Simulation summary

Calculations on SnMg (No. 225) with optB86b-vdW (remark: doubtful: the cell is unstable against strain in DFT) yield an elastic modulus C$_{11}$ of 93.49 GPa, an elastic modulus C$_{12}$ of 13.39 GPa and an elastic modulus C$_{44}$ of -14.47 GPa.
With GGA-PBEsol, we obtain for WAl (No. 123) (remark: doubtful: the cell is unstable against strain in DFT) an elastic modulus C$_{11}$ of 449.0 GPa, an elastic modulus C$_{12}$ of 67.84 GPa, an elastic modulus C$_{13}$ of 117.4 GPa, an elastic modulus C$_{33}$ of 319.0 GPa and an elastic modulus C$_{44}$ of 84.38 GPa.